Calculated properties

DFT-LDA gives La2PuB6C3 [R-3m] (remark: not the ground state; doubtful: it includes the strain energy of another functional's geometry) an E_form of -0.37 eV atom⁻¹.